Calculated properties

At the r2SCAN+rVV10 with HSE06 band edges level, the MoO₃(100) (Pnma)/Sn₂S₃(001) (Pnma) heterointerface shows a valence band offset of MoO₃ with respect to Sn₂S₃ of -2.34 eV and a conduction band offset of MoO₃ with respect to Sn₂S₃ of -0.36 eV. At the HSE06 with r2SCAN's spin-orbit shift level, MgPSe3 on SnS shows a computed band gap Eg of SnS of 2.126 eV and a computed band gap Eg of MgPSe₃ of 3.039 eV. According to HSE06 hybrid DFT, InAs on (001) GaSb with B substitution for Ga at the interface (1.33 x 10^14 cm^-2) has an energy change on moving the impurity from the main interface site to the Ga site in the bulk of GaSb of 0.00 eV, a relative energy E_rel at the gallium site in the 4th atomic plane of GaSb (main interface site as reference) of 0.00 eV and an energy for Ga-site substitution in the second GaSb atomic layer with respect to the main interfacial site of 0.01 eV. At the r2SCAN+rVV10 level, ZrO₂(001) (P4₂/nmc) (distorted by relaxation) grown on TaN(100) (Fm3̄m) (remark: this method missed its lab check) shows an out-of-plane ε∞ of the film of 4.87. According to r2SCAN meta-GGA, C_Si at the WSi₂(110)/Si(001) interface (1.12 x 10^14 cm^-2) (remark: another sort of site lies lower; an idealized interface; this method failed its lab check) has an electron Schottky barrier height of 0.57 eV and a SBH for holes of 0.21 eV. At the r2SCAN+rVV10 level, Sn(100) (I4₁/amd) grown on BaAu₂P₄(011) (Fddd) (remark: this method failed a lab check: work of separation) shows a work of separation of 1.01 J/m^2. According to r2SCAN+rVV10 with HSE06 band edges, the CuCl(110) (F4̄3m)/B₆P(101̄1) (R3̄m) heterointerface has a valence band offset of CuCl with respect to B₆P of 0.42 eV and a conduction band offset of CuCl with respect to B₆P of -0.42 eV. According to r2SCAN meta-GGA, the interface between Ta₀.₈Mg₀.₂O₁.₃₄N₀.₅₇ and GaN (remark: a learned potential made the glass) has an insulator mass density ρ of 7.204 g/cc and a high-frequency dielectric constant of the insulator of 4.694. According to r2SCAN+rVV10 with HSE06 band edges, the La₂GeI₂(0001) (R3̄m)/Sr₂ZnN₂(001) (I4/mmm) heterointerface has a valence band offset of La₂GeI₂ with respect to Sr₂ZnN₂ of -0.16 eV and a conduction band offset of La₂GeI₂ with respect to Sr₂ZnN₂ of -1.15 eV. According to r2SCAN+rVV10, Al3Sc(111) on Ti-ended Ti2SnC(0001) (211 MAX structure) has a work of separation of 3.55 J/m^2, an effective work of adhesion min(W_sep, 2γ_metal) of 3.00 J/m^2, a contact angle (CA) of 0 deg and an equilibrium interfacial distance d0 of 2.44 Å. According to r2SCAN+rVV10 with HSE06 band edges, the InSe(0001) (P6₃/mmc)/Y₂Ge₂O₇(100) (P4₃2₁2) heterointerface has a valence band offset of InSe with respect to Y₂Ge₂O₇ of 3.64 eV and a conduction band offset of InSe with respect to Y₂Ge₂O₇ of -1.07 eV. At the r2SCAN with HSE06 band edges level, largely disordered HfRu on Al₂O₃, with 7 O/nm² at the interface (remark: a learned potential made the glass; doubtful) shows a Schottky barrier height for holes of 4.493 eV. According to r2SCAN+rVV10, Pm-3m YAg(110) on P63/mmc MnSb(10-10) has a work of separation of 1.78 J/m^2, a shortest nearest-neighbour distance across the interface of 2.77 Å and a junction contact potential of -1.23 eV. At the r2SCAN+rVV10 with HSE06 band edges level, PtSe₂(0001) (P3̄m1) on top of AgGaTe₂(101) (I4̄2d) (remark: this method failed a lab check: a barrier's change between two metals on one substrate) shows a Schottky barrier height for electrons of 0.82 eV and a Schottky barrier height for holes of 0.23 eV. At the r2SCAN with HSE06 band edges level, largely disordered BaHf on ZrO₂, with 2 O/nm² at the interface (remark: a learned potential made the glass; doubtful) shows a Schottky barrier height for holes of 4.359 eV. At the r2SCAN+rVV10 level, FeSe₂(101) (Pnnm) grown on GeTe(100) (Fm3̄m) shows a work of separation of 0.83 J/m^2, a shortest nearest-neighbour distance across the interface of 2.64 Å and an interface dipole Δ of 0.51 eV.